ωB97X-D3(BJ) gives an intermediate of the gas-phase reaction Mo(N(CH3)2)4 + cyclo[NHSiH2NHSiH2] → Mo(NHSiH2NHSiH2N(CH3)2)(N(CH3)2)3 (singlet, whose only reacting bonds are the old Mo-N and the old Si-N and the new Si-N, off the path; second reactant: a molecular model of a silazane ring of two Si; surface modeled: silicon nitride) a Mo–N distance (bond broken in the reaction) of 2.34 Å, a molybdenum-nitrogen bond order from Mayer analysis for the bond that the reaction breaks of 0.27, a Si–N distance (bond broken in the reaction) of 1.79 Å, a silicon-nitrogen bond order from Mayer analysis for the bond that the reaction breaks of 0.94, a molybdenum–nitrogen distance for the bond that the reaction forms of 2.50 Å and a Mo–N Mayer BO (bond made in the reaction) of 0.24.